First-principles data

crystal & symmetry & theory & enthalpy of formation [eV per atom] \\
\hline
triclinic MnAgSbO4F2 & P-1 & r²SCAN+U+rVV10 & -1.74 \\
tetragonal V2ZrS5 & P4/mmm & r²SCAN+rVV10 & -1.20 \\
orthorhombic Co2Th & Cmmm & r2SCAN meta-GGA & -0.08 \\
monoclinic Hg3Tl2Te4 & P21 & r²SCAN+rVV10 & -0.20 \\
rhombohedral RuCrSr2O6 & R-3 & r2SCAN meta-GGA & -2.44 \\
rhombohedral Fe3AsO6 & R-3 & r²SCAN+U & -1.43 \\
Ca2Ga(CN2)2N & Pmn21 & r2SCAN meta-GGA & -0.84 \\
trigonal LuEr2C2 & P3m1 & r2SCAN meta-GGA & -0.51 \\
Fe2Ni2Ir & P-4m2 & r2SCAN meta-GGA & -0.10 \\
Zr5GaBi2 & Pnma & r²SCAN+rVV10 & -0.56 \\
Ba3RhSe5 & P21/c & r2SCAN meta-GGA & -1.72 \\
orthorhombic CoAg2Ge2Te5 & Pca21 & r²SCAN+rVV10 & -0.06 \\
orthorhombic AlFeCu2O5 & Pna21 & r²SCAN+U & -1.71 \\
trigonal Ta4Pb5O15 & P-3m1 & r²SCANh & -2.38 \\
NdPd3H4 & Imm2 & r²SCAN+rVV10 & -0.48 \\
monoclinic Zn2HgO3 & Cc & r²SCAN+rVV10 & -1.24 \\
hexagonal CaSnC2O6 & P63/mmc & r2SCAN meta-GGA & -1.77 \\
orthorhombic GaNiS2 & I212121 & r²SCAN+rVV10 & -0.62 \\
GeSe3S & Ama2 & r²SCAN+rVV10 & -0.17 \\
S4O4 & Immm & r²SCAN+rVV10 & -0.60 \\
cubic AlBe4Co & F-43m & r2SCAN meta-GGA & -0.33 \\
Fe4Co & I4/mmm & r2SCAN meta-GGA & -0.11 \\
triclinic TiCoYI7 & P-1 & r²SCAN+U+rVV10 & -1.00 \\
orthorhombic IrNi3O5 & Cmcm & r²SCAN+U & -0.86 \\
monoclinic HfCrBaO6 & P21 & r2SCAN meta-GGA & -2.90 \\
Cu2Sn2O5 & P1 & r²SCAN+rVV10 & -1.42 \\
AuIrO4 & C2/m & r²SCAN+rVV10 & -0.50 \\
monoclinic Ta2FeMnSr2Ba2O12 & C2/m & r2SCAN meta-GGA & -2.96 \\
orthorhombic FeNb2 & Cmmm & r2SCAN meta-GGA & 0.02 \\
Ag3GaSiO5 & Pna21 & r2SCAN meta-GGA & -1.46 \\
monoclinic Ni7Co3 & C2/m & r2SCAN meta-GGA & 0.00 \\
TiPd3Si3 & Pnma & r2SCAN meta-GGA & -0.48 \\